DFT results

| Crystal | System | Method | Remark | Result |
|---|---|---|---|---|
| 180° domain wall on the (100) plane in tetragonal PbTi0.583Zr0.417O3 | one random arrangement of 180 sites | LDA on r²SCAN+rVV10 geometries | not checked against measurements; the path didn't fully converge; may not be converged with the cell's length | mean barrier for the wall to move one step, held flat 54 mJ/m² |
| (10-10)-oriented 180° domain wall in Al0.574Mg0.213Zr0.213N with the wurtzite structure | the zigzag inversion boundary IDB*, one random arrangement of 216 sites | HSE06 on r²SCAN+rVV10 geometries | not checked against measurements; the path didn't fully converge | mean barrier for the wall to move one step, held flat 223 mJ/m² |
| (11-20)-oriented 180° domain wall in Al0.833Gd0.167N with the wurtzite structure | the armchair inversion boundary, one random arrangement of 240 sites | PBEsol on r²SCAN+rVV10 geometries | not checked against measurements; the path didn't fully converge | mean barrier for the wall to move one step, held flat 221 mJ/m² |
| (10-10)-oriented 180° domain wall in Al0.574Zn0.213Ti0.213N with the wurtzite structure | the zigzag inversion boundary IDB*, one random arrangement of 216 sites | HSE06 on r²SCAN+rVV10 geometries | not checked against measurements; the path didn't fully converge | mean barrier for the wall to move one step, held flat 326 mJ/m² |
| 180° domain wall on the (100) plane in tetragonal PbTi0.500Zr0.500O3 | one random arrangement of 180 sites | HSE06 on r²SCAN+rVV10 geometries | not checked against measurements; the walls aren't all flat; may not be converged with the cell's length | mean barrier for the wall to move one step, held flat 44 mJ/m² |
| (10-10)-oriented 180° domain wall in Zn0.833Ca0.167O with the wurtzite structure | the zigzag inversion boundary IDB*, one random arrangement of 216 sites | LDA on r²SCAN+rVV10 geometries | not checked against measurements; the path didn't fully converge | mean barrier for the wall to move one step, held flat 219 mJ/m² |
| the 180° domain wall on (010) in polar orthorhombic (Pca21) Hf0.964Y0.018Nb0.018O2 | with the tetragonal pattern reversed and the polar layers in register, which is locally Pbca, one random arrangement of 168 sites | r²SCAN+rVV10 | not checked against measurements; its three steps pass no Y | mean barrier for the wall to move one step, held flat (with oxygen crossing the cation plane) 275 mJ/m² |